According to DFT (r2SCAN), an O atom (bonded to 3 Ga; 2.81 Å from the defect) at an O vacancy (charge 0; the missing O was bonded to 3 Ga; nearest metals Ga at 1.5 Å, Ga at 1.6 Å, Ga at 2.2 Å, Ga at 3.4 Å and Ga at 3.7 Å) in a-Ga-Zn-O (cation ratio Ga:Zn = 5:1) (remark: such values missed their lab check; a learned potential made the glass) has a ¹⁷O quadrupolar coupling constant C_Q of 4.51 MHz and an electric field gradient asymmetry parameter of 0.43. According to LAK on r²SCAN geometries, an O atom (bonded to 3 Ga at 1.87 to 1.99 Å) in amorphous Ga2O3 (undefected host, quenched structure no. 1) (remark: such values missed their lab check; a learned potential made the glass; the sign means little, as η is near 1) has a ¹⁷O quadrupolar coupling constant C_Q of -2.97 MHz. According to r²SCAN with semicore states, an O atom (bonded to 4 In at 2.14 to 2.40 Å) in amorphous In-Ga oxide (In:Ga = 3:1) (defect-free, quenched sample 4) (remark: such values missed their lab check; a learned potential made the glass) has a ¹⁷O quadrupolar coupling constant C_Q of 3.37 MHz. At the LAK on r²SCAN geometries level, an O atom (bonded to 2 In and 2 Zn; 3.25 Å from the defect) at an O vacancy (charge 0; the missing O was bonded to 2 In, 1 Ga and 1 Zn; nearest metals Ga at 1.8 Å, In at 2.1 Å, In at 2.1 Å, Zn at 2.5 Å and Ga at 3.5 Å) in amorphous oxide with a metal composition of In:Ga:Zn = 5:1:3 (remark: such values missed their lab check; a learned potential made the glass) shows a ¹⁷O quadrupolar coupling constant C_Q of 1.68 MHz. At the HSE06 on r²SCAN geometries level, an O atom (bonded to 1 In, 1 Ga and 2 Zn at 1.84 to 2.27 Å) in amorphous InGaZnO4 (defect-free, quenched sample 2) (remark: such values missed their lab check; a learned potential made the glass) shows a ¹⁷O quadrupolar coupling constant C_Q of -3.19 MHz. According to DFT (r2SCAN), an O atom (bonded to 4 In; to 3 In without the defect; 3.34 Å from the defect) at interstitial H (charge -1; as H on metal; nearest metals In at 1.8 Å, In at 1.9 Å, Zn at 2.9 Å, In at 3.0 Å and Zn at 3.4 Å) in amorphous In-Zn oxide (In:Zn = 2:1) (remark: such values missed their lab check; a learned potential made the glass; usually not the lowest form at this charge) has a ¹⁷O quadrupolar coupling constant C_Q of 2.17 MHz and an electric field gradient asymmetry parameter of 0.68. According to r²SCAN with semicore states, an O atom (bonded to 2 Ga and 2 Zn at 1.95 to 2.05 Å) in amorphous oxide with a metal composition of In:Ga:Zn = 1:3:2 (undefected host, quenched structure no. 1) (remark: such values missed their lab check; a learned potential made the glass) has a ¹⁷O quadrupolar coupling constant C_Q of -2.16 MHz. At the HSE06 on r²SCAN geometries level, an O atom (bonded to 1 In and 3 Zn; 3.00 Å from the defect) at interstitial H (charge -1; as H on metal; nearest metals In at 1.8 Å, In at 1.9 Å, Zn at 2.2 Å, Zn at 2.9 Å and Zn at 3.2 Å) in amorphous In-Ga-Zn oxide (In:Ga:Zn = 1:1:2) (remark: such values missed their lab check; a learned potential made the glass; usually not the lowest form at this charge; includes a lasting rearrangement of the glass; the sign means little, as η is near 1) shows a ¹⁷O quadrupolar coupling constant C_Q of 1.91 MHz. At the LAK on r²SCAN geometries level, an O atom (bonded to 3 In and 1 Zn; 3.09 Å from the defect) at interstitial H (charge -1; as H on metal; nearest metals Zn at 1.8 Å, In at 2.0 Å, In at 2.1 Å, Zn at 3.2 Å and In at 3.3 Å) in amorphous oxide with a metal composition of In:Ga:Zn = 10:1:1 (remark: such values missed their lab check; a learned potential made the glass; usually not the lowest form at this charge) shows a ¹⁷O quadrupolar coupling constant C_Q of -1.28 MHz. At the r²SCAN with semicore states level, an O atom (bonded to 1 In and 3 Zn at 1.91 to 2.24 Å) in a-In-Zn-O (cation ratio In:Zn = 1:3) (undefected host, quenched structure no. 4) (remark: such values missed their lab check; a learned potential made the glass; the sign means little, as η is near 1) shows a ¹⁷O quadrupolar coupling constant C_Q of -2.15 MHz. At the HSE06 on r²SCAN geometries level, an O atom (bonded to 2 In, 1 Ga and 1 Zn; 2.92 Å from the defect) at an O vacancy holding one H (charge +1; as H on metal; the missing O was bonded to 1 In, 1 Ga and 1 Zn; nearest metals Ga at 1.9 Å, Zn at 2.3 Å, In at 2.6 Å, Zn at 3.0 Å and In at 3.5 Å) in amorphous In-Ga-Zn oxide (In:Ga:Zn = 4:2:3) (remark: such values missed their lab check; a learned potential made the glass; the sign means little, as η is near 1) shows a ¹⁷O quadrupolar coupling constant C_Q of 1.90 MHz. At the DFT (r2SCAN) level, an O atom (bonded to 1 In, 1 Ga and 1 Zn; 2.71 Å from the defect) at interstitial H (charge -1; as H on metal; nearest metals Ga at 1.6 Å, In at 2.5 Å, Zn at 3.3 Å, Zn at 3.3 Å and In at 3.3 Å) in amorphous oxide with a metal composition of In:Ga:Zn = 2:2:1 (remark: such values missed their lab check; a learned potential made the glass; usually not the lowest form at this charge) shows a ¹⁷O quadrupolar coupling constant C_Q of 5.08 MHz and an electric field gradient asymmetry parameter of 0.57. At the LAK on r²SCAN geometries level, an O atom (bonded to 3 In; 2.88 Å from the defect) at interstitial H (charge -1; as H on metal; nearest metals Zn at 1.6 Å, In at 2.1 Å, In at 2.3 Å, Zn at 2.6 Å and Zn at 3.1 Å) in a-In-Zn-O (cation ratio In:Zn = 1:1) (remark: such values missed their lab check; a learned potential made the glass; usually not the lowest form at this charge; includes a lasting rearrangement of the glass) shows a ¹⁷O quadrupolar coupling constant C_Q of 3.95 MHz. At the HSE06 on r²SCAN geometries level, an O atom (bonded to 3 In and 1 Ga at 1.85 to 2.61 Å) in amorphous In-Ga-Zn oxide (In:Ga:Zn = 2:1:1) (defect-free, quenched sample 2) (remark: such values missed their lab check; a learned potential made the glass) shows a ¹⁷O quadrupolar coupling constant C_Q of 4.65 MHz. According to LAK on r²SCAN geometries, an O atom (bonded to 2 In and 1 Zn; to 3 In and 1 Zn without the defect; 2.79 Å from the defect) at an O vacancy (charge 0; the missing O was bonded to 1 In, 2 Ga and 1 Zn; nearest metals Ga at 1.5 Å, In at 1.9 Å, Zn at 2.0 Å, Ga at 2.4 Å and In at 3.2 Å) in amorphous In-Ga-Zn oxide (In:Ga:Zn = 2:1:3) (remark: such values missed their lab check; a learned potential made the glass) has a ¹⁷O quadrupolar coupling constant C_Q of 3.06 MHz. According to LAK on r²SCAN geometries, an O atom (bonded to 3 In and 2 Zn; to 2 In and 2 Zn without the defect; 2.45 Å from the defect) at interstitial H (charge -1; as H on metal; nearest metals Zn at 1.7 Å, Zn at 1.9 Å, In at 2.5 Å, Zn at 2.6 Å and Zn at 2.7 Å) in a-In-Zn-O (cation ratio In:Zn = 1:5) (remark: such values missed their lab check; a learned potential made the glass; usually not the lowest form at this charge; the sign means little, as η is near 1) has a ¹⁷O quadrupolar coupling constant C_Q of 2.38 MHz. At the LAK on r²SCAN geometries level, an O atom (bonded to 2 In and 1 Ga; to 3 In and 1 Ga without the defect; 2.90 Å from the defect) at an O vacancy holding one H (charge +1; as H on metal; the missing O was bonded to 2 In, 1 Ga and 1 Zn; nearest metals Zn at 1.8 Å, In at 2.0 Å, In at 2.1 Å, Ga at 2.8 Å and Ga at 3.5 Å) in amorphous oxide with a metal composition of In:Ga:Zn = 3:1:2 (remark: such values missed their lab check; a learned potential made the glass) shows a ¹⁷O quadrupolar coupling constant C_Q of 3.77 MHz. At the DFT (r2SCAN) level, an O atom (bonded to 1 In and 2 Ga; 3.46 Å from the defect) at interstitial H (charge +1; as a hydroxyl; nearest metals Ga at 2.4 Å, In at 2.5 Å, Ga at 2.6 Å, In at 2.7 Å and Ga at 2.8 Å) in a-In-Ga-O (cation ratio In:Ga = 1:2) (remark: such values missed their lab check; a learned potential made the glass) shows a ¹⁷O quadrupolar coupling constant C_Q of 3.15 MHz and an electric field gradient asymmetry parameter of 0.82. At the LAK on r²SCAN geometries level, an O atom (bonded to 2 In and 2 Zn; 3.88 Å from the defect) at interstitial H (charge +1; as a hydroxyl; nearest metals Ga at 2.4 Å, Zn at 2.4 Å, Zn at 2.6 Å, Ga at 3.2 Å and Zn at 3.4 Å) in amorphous oxide with a metal composition of In:Ga:Zn = 1:3:6 (remark: such values missed their lab check; a learned potential made the glass) shows a ¹⁷O quadrupolar coupling constant C_Q of -2.19 MHz. At the DFT (r2SCAN) level, an O atom (bonded to 1 In and 2 Ga; 2.78 Å from the defect) at an O vacancy (charge +2; the missing O was bonded to 1 In and 2 Ga; nearest metals Ga at 1.7 Å, Ga at 1.8 Å, In at 2.1 Å, Ga at 3.0 Å and Ga at 3.2 Å) in a-In-Ga-O (cation ratio In:Ga = 1:1) (remark: such values missed their lab check; a learned potential made the glass) shows a ¹⁷O quadrupolar coupling constant C_Q of 4.77 MHz and an electric field gradient asymmetry parameter of 0.54. At the r²SCAN with semicore states level, an O atom (bonded to 1 In, 1 Ga and 2 Zn at 1.88 to 2.33 Å) in amorphous In-Ga-Zn oxide (In:Ga:Zn = 2:3:1) (defect-free, quenched sample 2) (remark: such values missed their lab check; a learned potential made the glass) shows a ¹⁷O quadrupolar coupling constant C_Q of 2.48 MHz. According to DFT (r2SCAN), an O atom (bonded to 1 In and 2 Ga; 3.86 Å from the defect) at interstitial H (charge +1; as a hydroxyl; nearest metals In at 2.7 Å, Ga at 2.9 Å, In at 2.9 Å, Ga at 3.2 Å and Ga at 3.3 Å) in amorphous oxide with a metal composition of In:Ga:Zn = 1:2:1 (remark: such values missed their lab check; a learned potential made the glass; includes a lasting rearrangement of the glass) has a ¹⁷O quadrupolar coupling constant C_Q of 4.94 MHz and an electric field gradient asymmetry parameter of 0.40. At the LAK on r²SCAN geometries level, an O atom (bonded to 2 In and 2 Zn; to 1 In, 1 Ga and 2 Zn without the defect; 3.32 Å from the defect) at interstitial H (charge -1; as a hydroxyl; nearest metals Ga at 2.5 Å, In at 2.5 Å, In at 2.6 Å, In at 2.7 Å and Zn at 2.8 Å) in amorphous oxide with a metal composition of In:Ga:Zn = 1:1:4 (remark: such values missed their lab check; a learned potential made the glass; it may ionize in a larger cell; metals trap two of the electrons, and in HSE06 such forms are almost never as stable as charge +1; includes a lasting rearrangement of the glass) shows a ¹⁷O quadrupolar coupling constant C_Q of 1.72 MHz. At the HSE06 on r²SCAN geometries level, an O atom (bonded to 1 In and 2 Zn; 3.39 Å from the defect) at an O vacancy holding two H (charge 0; as two H on metals; the missing O was bonded to 2 In and 1 Ga; nearest metals Ga at 1.8 Å, In at 2.1 Å, Zn at 3.0 Å, In at 3.2 Å and Zn at 3.4 Å) in amorphous In-Ga-Zn oxide (In:Ga:Zn = 5:1:6) (remark: such values missed their lab check; a learned potential made the glass; includes a lasting rearrangement of the glass) shows a ¹⁷O quadrupolar coupling constant C_Q of 4.67 MHz.